{"formula": "reaction Ru(EtCp)2* → Ru(cyclo[C(CH2CH3)CCHCHCH])(EtCp)* + H* on Ru(10-15) precovered with 5.9 O per nm²", "case": "periodic surface cell of 1.69 square nanometres", "xc": "rev-vdW-DF2", "remark": "this method missed its lab check on clean surfaces' barriers; the layer rearranges into a higher form than its reference, and a lower one may exist; the search may have missed a lower arrangement of the layer", "energy of the transition state relative to the gas-phase reactant [eV]": -1.33}
{"formula": "H2O2(ads) → OOH(ads) + H(ads) on Mo(110) at a PhEt precoverage of 1.7 nm⁻²", "case": "1.75 nm² cell, PhEt: ethylbenzene", "xc": "r2SCAN+rVV10//rev-vdW-DF2", "remark": "the same calculation in rev-vdW-DF2 missed its lab check on clean surfaces' barriers; the search may have missed a lower arrangement of the layer; only an estimate, as no saddle converged; a reactant or product has no intact minimum", "energy of the transition state relative to the gas-phase reactant [eV]": -0.70}
{"formula": "reaction Ir(C2H4)2(acac)* → Ir(C2H4)(acac)* + C2H4* on Ir(111) precovered with 7.4 O per nm²", "case": "1.61 nm² cell, acac: acetylacetonate", "xc": "r2SCAN+rVV10//rev-vdW-DF2", "remark": "the same calculation in rev-vdW-DF2 missed its lab check on clean surfaces' barriers; any barrier to entering the layer is left out", "energy of the transition state relative to the gas-phase reactant [eV]": -1.10}
{"formula": "reaction Rh(acac)(cod)* → Rh(cod)* + acac* on Rh(211) precovered with 7.9 O per nm²", "case": "1.78 nm² cell, acac: acetylacetonate, cod: 1,5-cyclooctadiene", "xc": "rev-vdW-DF2", "remark": "this method missed its lab check on clean surfaces' barriers; any barrier to entering the layer is left out; only an estimate, as no saddle converged", "energy of the transition state relative to the gas-phase reactant [eV]": -1.12}